First-principles data

1. Pt3CuAs8 (R-3): r²SCAN, from the optical spectrum plasma frequency ω_p of the free electrons 2.92 eV
2. SrCu2GeSb (P4/nmm), wavelength: 532, thickness: 10: PBEsol, from the optical spectrum plasma frequency ω_p of the free electrons 4.46 eV
3. rhombohedral Cu3LiS8 (R-3, rhombohedral), wavelength: 633, thickness: 10: PBEsol, from the optical spectrum plasma frequency ω_p of the free electrons 3.75 eV
4. rutile O2V: r²SCAN+rVV10, from the optical spectrum plasma frequency ω_p of the free electrons 3.26 eV
5. CuMgS4 (P21/c): r²SCAN, from the optical spectrum plasma frequency ω_p of the free electrons 3.06 eV
6. cubic BiMgPt (F-43m, cubic): r²SCAN+rVV10, from the optical spectrum plasma frequency ω_p of the free electrons 5.92 eV
7. orthorhombic Mg2Rh (Pnma, orthorhombic): r²SCAN, from the optical spectrum plasma frequency ω_p of the free electrons 4.61 eV
8. Pb3Zn17S17 (P3m1), wavelength: 555, thickness: 200: r²SCAN, from the optical spectrum plasma frequency ω_p of the free electrons 2.16 eV